DFT results

At the ωB97M-V//ωB97X-D3(BJ) level, the gas-phase dissociative electron attachment e⁻ + SeCl(OMe) → SeCl⁻ + OCH3 (remark: not checked against measurements) shows a thermochemical reaction threshold ΔE(0 K) of -0.14 eV.
At the r²SCAN ΔSCF on r²SCAN+rVV10 geometries level, a surface Si atom (bonded to 2 Si and 3 Ti, and to O and C of the adsorbate; level with the adsorbate-free surface's top heavy atom) beside intact adsorbed CoCp(CO)2 on clean (001) face of TiSi2 in the C54 structure (surface concentration Γ = 0.64 nm⁻²) (remark: its lab check passed, but had no case like this; the thin slab distorts; the surface is metastable, as it has a lower form; at best metastable, as a reacted form is lower; a bond of the surface opens) shows a Si 2p3/2 core-level binding energy relative to EF (calibrated against one experimental peak) of 100.13 eV, a Si 2p3/2 CLS relative to the substrate component of 1.15 eV, an initial-state term of ΔEB(Si 2p3/2) relative to the substrate line of 1.01 eV and a final-state contribution to the Si 2p3/2 core-level shift relative to the substrate peak of 0.14 eV.
At the optB88-vdW//rev-vdW-DF2 level, the reaction Si(CH3)3(OC(CF3)(CHC(CF3)(O)))* → hfac* + Si(CH3)3* on Cu(111) (hfac: hexafluoroacetylacetonate) (remark: not checked against measurements) shows a reaction energy for separately adsorbed reactants and products of 0.53 eV.
According to PW6B95-D3(BJ)//ωB97X-D3(BJ), the SiH3N(CH3)2···Cl pre-reaction complex for gas-phase abstraction leading to SiH2N(CH3)2 + HCl (total electron spin 1/2) (remark: not checked against measurements) has an enthalpy change from the free reactants at 298 K of -93.5 kJ/mol.